Simulation summary

AlCd2Pd (Pm)
functional: DFT (PBEsol)
a: 6.797 Å
cell length b: 3.153 Å
length of lattice vector c: 6.846 Å
D_calc: 8.146 g/cm3
average nearest-neighbor distance ⟨dNN⟩: 2.653 Å
β angle of the conventional unit cell: 95.31 °